compound & space group & system & experimental value & theory & remark & result \\
\hline
W3MoO12 & I4mm & -2.4% uniaxial strain along [100] & - & HSE06 & - & computed minimum vertical band gap 1.480 eV; median optical excitation energy 6.761 eV; elastic strain energy 13.18 meV/atom; uniaxial tensile stress (negative in compression) -12.24 GPa \\
CH$_3$Cl$_3$Sn & Pnma & +3.6% shear deformation between [001] and [010] & - & PBEsol+D3(BJ) & doubtful & harmonic mean of the directional hole effective masses 1.742 m₀ \\
copper bismuth oxide CuBiO$_2$ & P6$_3$/mmc & - & - & LDA+U & - & computed band-gap energy 0.5 eV \\
Ti-Co compound TiCo & Pm-3m & -1.2% strain applied along the [111] axis & unstrained TiCo (Pm-3m): band gap = 0 eV (a metal, no gap) & GW (G₀W₀@PBEsol) & - & computed band-gap energy 0.0 eV \\
Tl$_4$SiGeS$_{10}$ & P1 & in the In$_4$SiGeS$_{10}$ lattice & - & PBEsol & doubtful & harmonic mean of the directional hole effective masses 0.639 m₀ \\
barium platinum iridium germanide BaPtIrGe$_2$ & I-4m2 & - & - & PBEsol & - & enthalpy of formation -0.6 eV atom⁻¹ \\
vanadium manganese silicide V$_3$Mn$_4$Si & Pmmm & - & - & PBEsol & - & computed band-gap energy 0.0 eV \\
Ti-W-Ir compound Ti$_5$W$_4$Ir & P4/mmm & - & - & r2SCAN-L & - & enthalpy of formation -0.1 eV atom⁻¹ \\